According to DFT-r2SCAN, Ti₈CN₄ in R3̄m has a unit-cell parameter a of 5.982 Å and a c-axis lattice parameter of 14.67 Å.
According to DFT-r2SCAN, lanthanum replacing yttrium (site 1 of 2) in Y₃MoC₃ in Cmcm (with 16.7% lanthanum) has a unit-cell parameter a of 8.920 Å, a unit cell dimension b of 10.59 Å, a c-axis lattice parameter of 5.243 Å, a mean dopant–neighbour distance over the 5 closest atoms of 2.640 Å and a volume change per atom of 2.992 %.
At the DFT-r2SCAN level, Y3NbRu4 in P4/mmm shows a unit-cell parameter a of 3.301 Å and a c-axis lattice parameter of 13.58 Å.
According to DFT-r2SCAN, K₂Zn₃O₄ in C2/c has a unit-cell parameter a of 14.74 Å, a unit cell dimension b of 6.359 Å and a c-axis lattice parameter of 5.711 Å.